Computed values

tetragonal MgYSc (P4/nmm, #129), (100) surface, 8.4 Å thin film
functional: v2-sregTM
density of states within about 0.2 eV of the Fermi level: 1.415 states/eV per atom

monoclinic Bi3SbS3Te3 (Cm, #8), iodine-for-sulfur substitution (next to 3 Bi), 1 out of 9
functional: rev-vdW-DF2
remark: doubtful: it includes the strain energy of another functional's geometry
substitution energy: 0.15 eV

NbRuNiAl (I-4m2)
functional: SCAN+rVV10
remark: doubtful: it includes the strain energy of another functional's geometry
formation energy: -0.55 eV/atom

Ba3Al2Sn2 (Immm), (100) surface, 4.6 Å film
functional: DFT-PBEsol
surface energy: 0.71 J/m2